[HSE06] Y4Zr3O12 (P-1), (112) surface, outermost layer O, subsurface O and 4 O, from the bulk band edges: E_vac − E_CBM = 1.4 eV
[HSE06] Cs2NaC6N9 (P63/m), (21-30) surface, ending in half a plane of N over C, CN (out of CN2), N, NaN0.5 (out of NaN), N, C, CN (out of CN2), Cs, 1.5 N (out of 2 N) and C, from the bulk band edges: E_vac − E_CBM = 1.4 eV
[HSE06] calcium tantalum oxynitride (Pmc21), (100) surface, outermost layer CaO, subsurface N, from the bulk band edges: E_vac − E_CBM = 0.8 eV
[HSE06] Zn2SnGeN4 (Pmn21), (110) surface, outermost layer GeN, subsurface ZnN, from the bulk band edges: E_vac − E_CBM = 4.2 eV